{"formula": "FeNiCo16", "sg": "C2/m", "xc": "r2SCAN", "average of the 12 shortest interatomic distances from the Ni site [Å]": 2.483}
{"formula": "CoRuNi16", "sg": "C2/m", "xc": "PBEsol", "average of the 12 shortest interatomic distances from the Ni site [Å]": 2.466}
{"formula": "CuAgNi₆", "sg": "#12", "xc": "PBEsol", "average of the 12 shortest interatomic distances from the Ni site [Å]": 2.517}
{"formula": "CoAg4Ni3", "sg": "Pm", "xc": "PBEsol", "remark": "doubtful", "average of the 12 shortest interatomic distances from the Ni site [Å]": 2.657}
{"formula": "Pd₄Ni₃Fe₂", "sg": "#12", "xc": "PBEsol", "average of the 12 shortest interatomic distances from the Ni site [Å]": 2.608}
{"formula": "Mn2Au4Ni3", "sg": "C2/m", "xc": "r2SCAN", "average of the 12 shortest interatomic distances from the Ni site [Å]": 2.727}